First-principles data

compound; case; functional; mean bond length d_av of Li away from the domain wall [Å]; mean bond length d_av of Nb away from the domain wall [Å]; average lithium bond length at the domain wall [Å]; average niobium bond length at the domain wall [Å]; mean bond length about Li atoms at the energy maximum along the wall-migration path [Å]; mean bond length about Nb atoms at the energy maximum along the wall-migration path [Å]
180° (10-10) domain wall in the R3c phase of LiNbO3; X-type domain wall, biaxial strain -3% (⊥ c); r2SCAN+rVV10; 2.073; 1.995; 2.087; 1.983; 2.071; 1.982